Calculated properties

According to detailed balance with unit sticking on rev-vdW-DF2, Al(CH3CH(CH2)CH3)3 adsorbed on Al/Ir-terminated IrAl(110) (remark: this method missed its lab check on binding energies) has a log10(kd/s⁻¹) for desorption at 200 °C of -0.3, a log10(kd/s⁻¹) for desorption at 300 °C of 3.1 and a log10(kd/s⁻¹) for desorption at 400 °C of 5.6. According to detailed balance with unit sticking on optB88-vdW//rev-vdW-DF2, Si₂Cl₆ on (010)-oriented NiSi with a mixed Ni/Si terminating layer (crystal axes chosen so that b < a < c) (remark: the same calculation in rev-vdW-DF2 missed its lab check on binding energies) has a log10(kd/s⁻¹) for desorption at 200 °C of 10.1, a log10(kd/s⁻¹) for desorption at 300 °C of 11.2 and a log10(kd/s⁻¹) for desorption at 400 °C of 12.0. According to detailed balance with unit sticking on optB88-vdW//rev-vdW-DF2, Al(CH₃)ClF adsorbate on Al-terminated γ-TiAl (110) (remark: the same calculation in rev-vdW-DF2 missed its lab check on binding energies) has a log10(kd/s⁻¹) for desorption at 200 °C of -1.2, a log10(kd/s⁻¹) for desorption at 300 °C of 2.1 and a log10(kd/s⁻¹) for desorption at 400 °C of 4.3. According to detailed balance with unit sticking on rev-vdW-DF2, Cu(111) with adsorbed SiH₄ (remark: this method missed its lab check on binding energies) has a log10(kd/s⁻¹) for desorption at 200 °C of 12.5, a log10(kd/s⁻¹) for desorption at 300 °C of 12.9 and a log10(kd/s⁻¹) for desorption at 400 °C of 13.2. At the detailed balance with unit sticking on optB88-vdW//rev-vdW-DF2 level, EtCpH adsorbed on Si-terminated CoSi2(111) (EtCpH: 1-ethylcyclopentadiene) (remark: the same calculation in rev-vdW-DF2 missed its lab check on binding energies) shows a log10(kd/s⁻¹) for desorption at 200 °C of 8.4, a log10(kd/s⁻¹) for desorption at 300 °C of 10.3 and a log10(kd/s⁻¹) for desorption at 400 °C of 11.6. At the detailed balance with unit sticking on r²SCAN+rVV10//rev-vdW-DF2 level, Pt(111) with adsorbed CH₃CH₂CH₂CH₃ (remark: the same calculation in rev-vdW-DF2 missed its lab check on binding energies) shows a log10(kd/s⁻¹) for desorption at 200 °C of 8.1, a log10(kd/s⁻¹) for desorption at 300 °C of 9.3 and a log10(kd/s⁻¹) for desorption at 400 °C of 10.2. According to detailed balance with unit sticking on r²SCAN+rVV10//rev-vdW-DF2, cyclo-CH₂CH₂CH₂CHCH adsorbed on Ru(101̄5) (remark: the same calculation in rev-vdW-DF2 missed its lab check on binding energies) has a log10(kd/s⁻¹) for desorption at 200 °C of -6.6, a log10(kd/s⁻¹) for desorption at 300 °C of -2.4 and a log10(kd/s⁻¹) for desorption at 400 °C of 0.6. At the detailed balance with unit sticking on optB88-vdW//rev-vdW-DF2 level, adsorbed CH₃CH(CH₃)CH₃ on Al/Co-terminated CoAl(110) (remark: the same calculation in rev-vdW-DF2 missed its lab check on binding energies) shows a log10(kd/s⁻¹) for desorption at 200 °C of 10.1, a log10(kd/s⁻¹) for desorption at 300 °C of 11.0 and a log10(kd/s⁻¹) for desorption at 400 °C of 11.6. At the detailed balance with unit sticking on RPBE//rev-vdW-DF2 level, SiF₂ on tetragonal MoSi₂(112) with Si termination (remark: the same calculation in rev-vdW-DF2 missed its lab check on binding energies) shows a log10(kd/s⁻¹) for desorption at 200 °C of 3.8, a log10(kd/s⁻¹) for desorption at 300 °C of 6.1 and a log10(kd/s⁻¹) for desorption at 400 °C of 7.6. According to detailed balance with unit sticking on RPBE//rev-vdW-DF2, Mo(321) with adsorbed CH₃C(CH₂)CH₃ (remark: the same calculation in rev-vdW-DF2 missed its lab check on binding energies) has a log10(kd/s⁻¹) for desorption at 200 °C of 8.8, a log10(kd/s⁻¹) for desorption at 300 °C of 10.2 and a log10(kd/s⁻¹) for desorption at 400 °C of 11.1. According to detailed balance with unit sticking on r²SCAN+rVV10//rev-vdW-DF2, AlHF₂ surface species on a RuAl(100) slab with aluminum termination (remark: the same calculation in rev-vdW-DF2 missed its lab check on binding energies) has a log10(kd/s⁻¹) for desorption at 200 °C of -10.8, a log10(kd/s⁻¹) for desorption at 300 °C of -5.9 and a log10(kd/s⁻¹) for desorption at 400 °C of -2.4. According to detailed balance with unit sticking on RPBE//rev-vdW-DF2, WCl₅ on tetragonal WSi₂(112) with Si termination (remark: the same calculation in rev-vdW-DF2 missed its lab check on binding energies) has a log10(kd/s⁻¹) for desorption at 200 °C of 5.0, a log10(kd/s⁻¹) for desorption at 300 °C of 7.2 and a log10(kd/s⁻¹) for desorption at 400 °C of 8.8. According to detailed balance with unit sticking on r²SCAN+rVV10//rev-vdW-DF2, cyclo[C(CH3)CH2CH2CH2CH] adsorbed on Ir(211) (remark: the same calculation in rev-vdW-DF2 missed its lab check on binding energies) has a log10(kd/s⁻¹) for desorption at 200 °C of -9.9, a log10(kd/s⁻¹) for desorption at 300 °C of -5.1 and a log10(kd/s⁻¹) for desorption at 400 °C of -1.7. According to detailed balance with unit sticking on rev-vdW-DF2, adsorbed CO on Al/Ni-terminated NiAl(110) (remark: this method missed its lab check on binding energies) has a log10(kd/s⁻¹) for desorption at 200 °C of 2.6, a log10(kd/s⁻¹) for desorption at 300 °C of 4.9 and a log10(kd/s⁻¹) for desorption at 400 °C of 6.4. At the detailed balance with unit sticking on r²SCAN+rVV10//rev-vdW-DF2 level, HF adsorbate on Si-terminated RhSi(011) with the MnP structure (lattice axes b < a < c) (remark: the same calculation in rev-vdW-DF2 missed its lab check on binding energies) shows a log10(kd/s⁻¹) for desorption at 200 °C of 10.4, a log10(kd/s⁻¹) for desorption at 300 °C of 11.0 and a log10(kd/s⁻¹) for desorption at 400 °C of 11.3. At the detailed balance with unit sticking on RPBE//rev-vdW-DF2 level, AlH(CH₃)Br surface species on an Al₃Ti(110) slab with aluminum termination (remark: the same calculation in rev-vdW-DF2 missed its lab check on binding energies) shows a log10(kd/s⁻¹) for desorption at 200 °C of 5.7, a log10(kd/s⁻¹) for desorption at 300 °C of 7.7 and a log10(kd/s⁻¹) for desorption at 400 °C of 9.1. At the detailed balance with unit sticking on r²SCAN+rVV10//rev-vdW-DF2 level, W(110) with adsorbed AlHF₂ (remark: the same calculation in rev-vdW-DF2 missed its lab check on binding energies) shows a log10(kd/s⁻¹) for desorption at 200 °C of -13.6, a log10(kd/s⁻¹) for desorption at 300 °C of -8.4 and a log10(kd/s⁻¹) for desorption at 400 °C of -4.7. According to detailed balance with unit sticking on r²SCAN+rVV10//rev-vdW-DF2, CO(ads) on β-Mo₂N(001) (Mo/N-term.) (remark: the same calculation in rev-vdW-DF2 missed its lab check on binding energies) has a log10(kd/s⁻¹) for desorption at 200 °C of -6.2, a log10(kd/s⁻¹) for desorption at 300 °C of -2.3 and a log10(kd/s⁻¹) for desorption at 400 °C of 0.4. At the detailed balance with unit sticking on RPBE//rev-vdW-DF2 level, cyclo[CH(SiCl3)CHCHCHCH] adsorbed on Ni-terminated δ-Ni2Si(100) (axes b < a < c) (remark: the same calculation in rev-vdW-DF2 missed its lab check on binding energies) shows a log10(kd/s⁻¹) for desorption at 200 °C of 10.8, a log10(kd/s⁻¹) for desorption at 300 °C of 12.2 and a log10(kd/s⁻¹) for desorption at 400 °C of 13.1. At the detailed balance with unit sticking on optB88-vdW//rev-vdW-DF2 level, NO adsorbed on Si-terminated ZrSi2(021) (axes c < a < b) (remark: the same calculation in rev-vdW-DF2 missed its lab check on binding energies; the surface itself rearranges) shows a log10(kd/s⁻¹) for desorption at 200 °C of -14.2, a log10(kd/s⁻¹) for desorption at 300 °C of -8.8 and a log10(kd/s⁻¹) for desorption at 400 °C of -5.0. According to detailed balance with unit sticking on rev-vdW-DF2, cyclo[CH(CH3)CH2CH2CH2CH2] adsorbed on Sc/Si-terminated ScSi(010) (axes c < a < b) (remark: this method missed its lab check on binding energies) has a log10(kd/s⁻¹) for desorption at 200 °C of 10.8, a log10(kd/s⁻¹) for desorption at 300 °C of 11.8 and a log10(kd/s⁻¹) for desorption at 400 °C of 12.6. At the detailed balance with unit sticking on rev-vdW-DF2 level, cyclopentadiene on the Rh(211) surface (remark: this method missed its lab check on binding energies) shows a log10(kd/s⁻¹) for desorption at 200 °C of -11.1, a log10(kd/s⁻¹) for desorption at 300 °C of -6.1 and a log10(kd/s⁻¹) for desorption at 400 °C of -2.6. At the detailed balance with unit sticking on optB88-vdW//rev-vdW-DF2 level, the Si-terminated C49-TiSi₂(021) slab (cell edges a < c < b) with adsorbed CH₃CH₂CH₃ (remark: the same calculation in rev-vdW-DF2 missed its lab check on binding energies) shows a log10(kd/s⁻¹) for desorption at 200 °C of 11.6, a log10(kd/s⁻¹) for desorption at 300 °C of 12.0 and a log10(kd/s⁻¹) for desorption at 400 °C of 12.3. According to detailed balance with unit sticking on optB88-vdW//rev-vdW-DF2, BH2N(C(CH3)(NCH3))(CH3) adsorbed on Co(0001) (remark: the same calculation in rev-vdW-DF2 missed its lab check on binding energies) has a log10(kd/s⁻¹) for desorption at 200 °C of -4.6, a log10(kd/s⁻¹) for desorption at 300 °C of -0.3 and a log10(kd/s⁻¹) for desorption at 400 °C of 2.6. According to detailed balance with unit sticking on rev-vdW-DF2, CH₃OH on the Ru/Si-terminated CsCl-type RuSi(110) surface (remark: this method missed its lab check on binding energies) has a log10(kd/s⁻¹) for desorption at 200 °C of 10.5, a log10(kd/s⁻¹) for desorption at 300 °C of 11.4 and a log10(kd/s⁻¹) for desorption at 400 °C of 12.0. According to detailed balance with unit sticking on RPBE//rev-vdW-DF2, RhF3 adsorbed on Al/Rh-terminated RhAl(110) (remark: the same calculation in rev-vdW-DF2 missed its lab check on binding energies; some starts fell apart, so it may be short-lived) has a log10(kd/s⁻¹) for desorption at 200 °C of -22.5, a log10(kd/s⁻¹) for desorption at 300 °C of -15.4 and a log10(kd/s⁻¹) for desorption at 400 °C of -10.5. According to detailed balance with unit sticking on optB88-vdW//rev-vdW-DF2, atomic I adsorbed on Si-terminated TiSi(210) (axes b < c < a) (remark: the same calculation in rev-vdW-DF2 missed its lab check on binding energies) has a log10(kd/s⁻¹) for desorption at 200 °C of -14.5, a log10(kd/s⁻¹) for desorption at 300 °C of -9.6 and a log10(kd/s⁻¹) for desorption at 400 °C of -6.1. According to detailed balance with unit sticking on rev-vdW-DF2, TaBr₅ surface species on a TaSi₂(101̄2) slab with silicon termination (remark: this method missed its lab check on binding energies; some starts fell apart, so it may be short-lived) has a log10(kd/s⁻¹) for desorption at 200 °C of -4.1, a log10(kd/s⁻¹) for desorption at 300 °C of -0.3 and a log10(kd/s⁻¹) for desorption at 400 °C of 2.4. According to detailed balance with unit sticking on optB88-vdW//rev-vdW-DF2, Ta((CH3)3CN)(N(CH3)2)3 adsorbed on Al-terminated Al3Ta(110) (remark: the same calculation in rev-vdW-DF2 missed its lab check on binding energies) has a log10(kd/s⁻¹) for desorption at 200 °C of -4.6, a log10(kd/s⁻¹) for desorption at 300 °C of 0.2 and a log10(kd/s⁻¹) for desorption at 400 °C of 3.5. At the detailed balance with unit sticking on RPBE//rev-vdW-DF2 level, Ir(CH₂CHCH₂)(CO)₃(ads) on IrSi(011) (b < a < c setting) with outermost Si layer (remark: the same calculation in rev-vdW-DF2 missed its lab check on binding energies) shows a log10(kd/s⁻¹) for desorption at 200 °C of 10.3, a log10(kd/s⁻¹) for desorption at 300 °C of 12.1 and a log10(kd/s⁻¹) for desorption at 400 °C of 13.3. According to detailed balance with unit sticking on r²SCAN+rVV10//rev-vdW-DF2, CF3CHCHC(CF3)O adsorbed on Al-terminated θ-CuAl2(001) (remark: the same calculation in rev-vdW-DF2 missed its lab check on binding energies) has a log10(kd/s⁻¹) for desorption at 200 °C of -17.1, a log10(kd/s⁻¹) for desorption at 300 °C of -10.7 and a log10(kd/s⁻¹) for desorption at 400 °C of -6.2.